Calculated properties

Compound, Symmetry, System, Method, Remark, Result
polar orthorhombic (Pca21) ZrO2 with Lu on 6.25% of the cation sites and Nb on 6.25% of the cation sites, -, "stress-free, one quasi-random Zr28Lu2Nb2O64 cell, lowest unconstrained path found for polarization reversal in 32 formula units", r2SCAN+rVV10, not checked against measurements; its saddle is one of uniform reversal, ferroelectric switching barrier 33.2 meV per formula unit
reaction AlH2(Me-amd)* → AlH(Me-amd)* + H* on Al/Ir-terminated IrAl(110), -, "Me-amd: N,N'-dimethylacetamidinate", RPBE//rev-vdW-DF2, a bond is so stretched that an adsorbate may be little more than its pieces, activation energy (Ea) relative to the adsorbed reactant state 0.15 eV
ZrO2 (polar orthorhombic Pca2₁) doped with B on 6.25% of the cation sublattice and charge-balanced by vacancies on 1.56% of O sites, -, "fully relaxed, single Zr30B2O63 SQS", r2SCAN, not checked against measurements, K_VRH 192 GPa; arithmetic mean of the Voigt and Reuss shear moduli 90 GPa
isolated neutral Mg–Xe diatomic system, -, "lowest state found, E_int/Vnn, with Vnn the nuclear repulsion energy", scalar-relativistic r2SCAN, not checked against measurements, screening function at an interatomic distance of 1.8 Å 0.00184; screening function at an interatomic distance of 2 Å 0.00113; screening function at an interatomic distance of 2.2 Å 0.000708; screening function at an interatomic distance of 2.4 Å 0.000458; screening function at an interatomic distance of 2.6 Å 0.000304; screening function at an interatomic distance of 2.8 Å 0.000205
additional copper atom in the amorphous TaB2 matrix, -, "starting positions at the largest voids, after relaxation, mean over sites", PBEsol on r2SCAN geometries, not checked against measurements; a learned potential made the glass, heat of solution relative to bulk Cu 0.37 eV
WCp adsorbed on W(110), -, -, rev-vdW-DF2, -, adsorbate net charge from Bader charge analysis 0.06 e; work function change upon adsorption at one adsorbate per 1.14 nm² -0.51 eV; highest-frequency harmonic mode of the adsorbate 3162 cm⁻¹
amorphous indium gallium zinc oxide with an atomic ratio of In:Ga:Zn = 1:2:1, -, "O atom (bonded to 1 In and 2 Ga; 3.64 Å from the defect) at an O vacancy (charge 0; the missing O was bonded to 3 In; nearest metals In at 1.8 Å, In at 2.0 Å, In at 2.6 Å, Ga at 3.4 Å and Ga at 4.0 Å)", r2SCAN, not checked against measurements; a learned potential made the glass; includes a lasting rearrangement of the glass; with the core hole its sign may differ, "O 1s binding energy shift without final-state effects, relative to the O average in the defect-free film -0.01 eV; initial-state O 1s core-level binding energy shift relative to the same atom in the defect-free structure -0.16 eV"
HfSiO4, I41/amd, "interstitial W, in the growth that favours it most, with chemical potentials relative to the elements of 0 eV for W", r2SCAN with HSE06 band edges, a lower state may be missing; not checked against measurements, defect formation energy with EF halfway between the VBM and CBM 7.45 eV
zincblende aluminum phosphide, "F-43m, #216", "tin substitutional on phosphorus, defects of charge -1, ignoring scattering from mobile carriers", r2SCAN + T-matrix and Boltzmann transport, this method missed its lab check on dopants that give free carriers; the defect's scattering is probably a little low, "κph (T = 300 K, n_def = 1 × 10¹⁷ cm⁻³) 105 W/(m K); lattice thermal conductivity (LTC) with 1 × 10^18 defects/cm^3 at T = 300 K 100 W/(m K); lattice thermal conductivity κl (300 K, 1e19 defects/cm³) 81.3 W/(m K); lattice heat conductivity for 1 × 10²⁰ defects per cubic centimetre at 300 K 42.8 W/(m K); kL (300 K, defect conc. 1e21 cm⁻³) 14.4 W/(m K)"
α-cristobalite SiO2(101) with a single-silanol density of 4.9 nm⁻², -, "loss peak (mostly the O-H stretch of OH bonded to Si) in the infrared difference spectrum (after less before, reacting groups only, field normal to the surface, 20 cm-1 line width) of the step O-H* + SiMe3Cl → O-SiMe2Cl* + CH4, slab model with a cell area of 1.6 nm²", r2SCAN+rVV10, such values missed their lab check in r2SCAN+rVV10; the product may have lower forms, harmonic frequency 3773 cm⁻¹
tetragonal copper dialuminide, "I4/mcm, #140", "free-standing (100) slab, 1.1 nm thick,, 11 atomic layers, symmetric Al termination, as-cut d12 = 1.09 Å to the subsurface Al layer", PBEsol on rescaled r2SCAN geometries, not checked against measurements, "E − E_bulk per atom (0 K, μ of excess atoms set to that of metallic Al) 0.212 eV/atom; excess energy per unit nominal surface area at 0 K with metallic aluminum as the reference for surplus atoms 1.30 J/m2"
a-TiO2 (4.1 OH/nm²), -, "reaction Mo(MeCp)(CO)2(NO) → Mo(MeCp)(CO)(NO)* + CO (Mo(MeCp)(CO)2(NO) = dicarbonyl(methylcyclopentadienyl)(nitrosyl)molybdenum), 1.46 nm² periodic slab model", r2SCAN+rVV10, one patch of a glass that a learned potential made, bond distance of the new Mo-O bond in the final state 2.10 Å
gas-phase dissociative ionization e⁻ + AlMe2(SH) → AlMe2⁺ + SH + 2 e⁻, -, -, ωB97M-V//ωB97X-D3(BJ), not checked against measurements, 0 K thermochemical threshold energy 10.28 eV
"gallium zinc oxide (amorphous, 1 Ga per 5 Zn)", -, "Zn atom (bonded to 4 O at 1.90 to 2.08 Å), defect-free quenched configuration #2", HSE06 on r2SCAN geometries, such values missed their lab check; a learned potential made the glass, QCC C_Q for Zn-67 27.5 MHz
dissociation of adsorbed Mo(NH)F2 into adsorbed MoNF2 and H on Mo/N-terminated β-Mo2N(001), -, -, r2SCAN+rVV10//rev-vdW-DF2, "the same calculation in rev-vdW-DF2 missed its lab check; the barrier may be too low, as DFT didn't follow the whole path", activation energy (Ea) relative to the adsorbed reactant state 1.09 eV
tetragonal LuAg2, "I4/mmm, #139", -, RPBE + Boltzmann transport with electron-phonon scattering, the same calculation in r2SCAN missed its lab check, "electrical resistivity due to phonon scattering at 295 K, current along a 7.80 μΩ-cm; phonon-limited electrical resistivity along c at 295 K 7.26 μΩ-cm; electron-phonon resistivity ρe-ph at 295 K (inverse of the orientationally averaged conductivity) 7.61 μΩ-cm; electron mean free path at 295 K, ρλ/ρph 21.2 nm"
(0001)-oriented α-Al2O3 with its surface hydroxylated to 15.3 bridging OH per nm², -, "F atom (bonded to Zr; accepting an H bond from O; one of 3 alike) of intact adsorbed ZrF4, areal coverage of 0.73 per square nanometer", HSE06 ΔSCF on r2SCAN+rVV10 geometries, not checked against measurements, F 1s binding energy shift relative to F bonded to Zr in gas-phase ZrF4 -4.19 eV
the reaction CH4* → CH3* + H* on Si-terminated hexagonal MoSi2(10-11), -, -, r2SCAN+rVV10//rev-vdW-DF2, not checked against measurements, "reaction energy E_rxn, non-interacting separate adsorbates -0.51 eV"
"aqueous conversion of [Al(C4H4O4)(H2O)5]⁺ (octahedral, singlet, ligand bound by 1 carboxyl O) to [Al(C4H5O4)(OH)(H2O)4]⁺ (octahedral, singlet, ligand bound by 1 carboxyl O, protonated at carboxyl O)", -, "balanced by liquid water; ligand, in any protonation state: succinate", LC-ωPBE-D3(BJ)/SMD//B3LYP-D4 with no outer waters, not checked against measurements, change in standard Gibbs free energy at 25 °C 6.0 kJ/mol
Ru adatom on the (11-21) surface of hcp Ru, -, non-reconstructed surface, PBEsol, the same calculation in r2SCAN missed its lab check; this ideal face wouldn't be stable in equilibrium; the path runs obliquely to this direction, diffusion barrier Em along [1-10] 1.14 eV; hopping barrier across [1-10] 1.14 eV
"gas-phase electron–SeO2Cl2 collision process yielding the SeOCl2⁺ fragment ion, a neutral O atom and 2 free electrons", -, -, r2SCAN-D4//ωB97X-D3(BJ), not checked against measurements, 0 K thermochemical threshold energy 13.06 eV
adsorbate-free Si(001)-(2×1) strained biaxially by −3.0% in the surface plane, -, "reaction Pb (adatom) + Si (top layer) → Pb (top layer) + Si (adatom) (an adatom's exchange into the top layer), 2.22 nm² simulation cell", transition-state theory on RPBE//r2SCAN+rVV10, not checked against measurements; a structure isn't fully relaxed, log10[k(400 °C)/s⁻¹] 2.7; log10[k(600 °C)/s⁻¹] 5.0; log10[k(800 °C)/s⁻¹] 6.5; log10[k(1000 °C)/s⁻¹] 7.5
bare Mo(110), -, "reaction [C5H14NSi]* + InMe3 → Me* + [C5H14NSi]InMe2* (InMe3 = trimethylindium) at a full inhibitor layer of (dimethylamino)trimethylsilane (bound by SiMe3(NMe2) → SiC5H14N* + ½ H2; 2.0 per nm²), 1.54 nm² cell", rev-vdW-DF2//r2SCAN+rVV10, not checked against measurements, ΔE_rxn (separated reactants → adsorbed products) 0.30 eV
"P42/nmc-phase HfO2 whose cation sites are 6.25% Gd and whose O sites are 1.56% vacant, the vacancies compensating the dopant", -, "epitaxially strained to the (001) plane of the polar phase at -1% biaxial strain, in its own lowest-energy orientation, single Hf30Gd2O63 SQS", PBEsol, the same calculation in r2SCAN+rVV10 missed its lab check; functionals disagree widely, "εr^S (static, mean) 117.7; out-of-plane static dielectric constant (constant strain, c axis in plane) 153.5; lowest principal static dielectric constant at constant strain 21.2; intermediate principal static κ at fixed strain 53.4; highest principal component of the static clamped-strain permittivity 278.7"